DFT results

Q: What does DD-PBE0 on HSE06 geometries give for Mn_{Ga} in hexagonal gallium mononitride (charge -1, spin 5/2, about C3v symmetry, nucleus: Ga with 4 N at 1.91 to 1.96 Å, 3.18 Å from the atom with the most spin, mean of 3 alike) (remark: the isotropic part lacks core polarization)?
A: The A_iso(⁶⁹Ga) is 9.00 MHz and the ⁶⁹Ga anisotropic hyperfine parameter b (A∥ = a + 2b) is 0.61 MHz.

Q: What does HSE06 give for Mn_{Ga} in β-gallium sesquioxide (charge 0, spin 2, on the Ga site with 6 O at a mean 2.00 Å, about C1 symmetry, nucleus: Ga with 6 O at 1.94 to 2.07 Å, 3.06 Å from the atom with the most spin, mean of 2 alike) (remark: the isotropic part lacks core polarization)?
A: The A_iso(⁶⁹Ga) is 9.32 MHz and the ⁶⁹Ga anisotropic hyperfine parameter b (A∥ = a + 2b) is 0.79 MHz.

Q: What does DD-PBE0 on HSE06 geometries give for O_{i} in InGaZnO4 (indium gallium zinc oxide) (#10) (Ga and Zn ordered in rows, charge -1, spin 1/2, about Cs symmetry, nucleus: Ga with 5 O at 1.90 to 1.94 Å, 1.92 Å from the atom with the most spin) (remark: this charge is never the stable one; the state is in doubt; the isotropic part lacks core polarization)?
A: The A_iso(⁶⁹Ga) is -48.8 MHz and the ⁶⁹Ga anisotropic hyperfine parameter b (A∥ = a + 2b) is 1.31 MHz.

Q: What does DD-PBE0 on HSE06 geometries give for As_{Ga} in zinc-blende gallium monoarsenide (charge +1, spin 1/2, about Td symmetry, nucleus: Ga with 4 As at 2.45 to 2.46 Å, 6.13 Å from the atom with the most spin, mean of 12 alike) (remark: the isotropic part lacks core polarization)?
A: The A_iso(⁶⁹Ga) is 22.3 MHz and the ⁶⁹Ga anisotropic hyperfine parameter b (A∥ = a + 2b) is 1.02 MHz.